F on O's site in amorphous In-Ga-Zn oxide (In:Ga:Zn = 3:1:2), mean over sites / DD-PBE0 (remark: a learned potential made the glass; not checked against measurements; a lower hop is often missed; one hop doesn't show how mobile it is; the sites that gave a value needn't be typical) / lowest single-jump migration energy of F (charge +1) 1.17 eV
H at an interstitial site in amorphous In-Sn-Zn oxide (In:Sn:Zn = 3:1:2 at. ratio), mean over 3 sites with 1 In and 1 Zn nearby / HSE06 (remark: a learned potential made the glass; not checked against measurements; in r2SCAN it would probably ionise first at some sites; a larger cell would probably lower r2SCAN's barrier at some sites) / E<sub>a</sub>,min of a single metal-to-metal H hop, q = -1 0.99 eV